DFT results

V3CsF9 (No. 191) by r²SCAN+U → magnetic moment per atom 0.54 μB per atom
SnHgLi2F8 (No. 65) by hybrid DFT (HSE06) → calculated direct band gap 5.45 eV, calculated Eg (with SOC) 4.72 eV, calculated spin-orbit-corrected direct band-gap energy 5.29 eV
BiVO5P (No. 2) by r²SCAN+U shifted to the HSE06 gap → calculated onset energy in excess of the band gap Eg 0.11 eV, absorption threshold for vertical transitions at α = 10 μm⁻¹ 2.47 eV, α_dir(589 nm) 0.00 per μm, ideal PCE at 0.5 μm absorber thickness (direct transitions only) 16.9 %
Zr4GaSe8 (No. 166) by r²SCAN+rVV10 → worst-axis ρ0λ 214 ×10⁻¹⁶ Ω m²
NpAc2LiS6 (No. 14), 237Np Mössbauer spectrum by DFT (r2SCAN) → Np isomer shift δ (vs. NpAl2) -22 mm/s
ordered Cu2Sn0.5Ge0.5 (No. 63) by DFT (r2SCAN) → copper 3d density of states at the Fermi energy per eV per copper atom 0.12, tin 5s density of states at the Fermi energy per eV per tin atom 0.094, tin 5p density of states at the Fermi energy per eV per tin atom 0.42, germanium 4s density of states at the Fermi energy per eV per germanium atom 0.085, germanium 4p density of states at the Fermi energy per eV per germanium atom 0.55
MgN2O6 (No. 164) by r²SCAN+rVV10 → mean atomic volume 12.2 Å³/atom
C15H14CuIN6O2 (No. 2) by r²SCAN+rVV10 → n(N 2p) per atom summed over filled states 2.6, nitrogen 2p band centre (filled states only, valence band top at zero) -6.01 eV, n(H 1s) per atom summed over filled states 0.6, hydrogen 1s band centre (filled states only, valence band top at zero) -6.90 eV, n(I 5p) per atom summed over filled states 5.6, iodine 5p band centre (filled states only, valence band top at zero) -2.22 eV